Simulation summary

formula, space group, case, method, formation enthalpy [eV atom⁻¹], measured
FeSeS, #61, -, r²SCAN+rVV10, -0.43, -
CuAu-ordered copper gallium sulfide, -, -, r2SCAN, -0.70, -
LiPo4Te3, #71, -, r²SCAN+rVV10, -0.17, -
Bi3Sb4, #166, -, r²SCAN+D4, 0.06, -
ZnSb2, P41212, -, r2SCAN, -0.09, -
YZr2Pt2AuSb4, Cc, -, HSEsol, -0.97, -
Ti3O5 (trititanium pentoxide), #36, -, r²SCAN+U, -3.22, "Ti3O5 (C2/m): formation enthalpy -2500 kJ/mol, or -3.2 eV/atom (298 K)"
Zr2Ir, #140, -, r2SCAN, -0.73, -
Tl3GeTe3, #148, -, r²SCAN+rVV10, -0.27, -
Li2TiO2, #156, -, r2SCAN, -2.25, -
cubic Laves phase LuCo2, #227, spin-restricted, r2SCAN, -0.02, -
CoNiBe2, #225, -, r2SCAN, -0.35, -